Calculated properties

adsorbed CHCCH on Mo(110) by rev-vdW-DF2 → shortest bond from adsorbate C to surface Mo 2.12 Å, C-H bond length within the adsorbate 1.10 Å, longest C-C bond length within the adsorbate 1.46 Å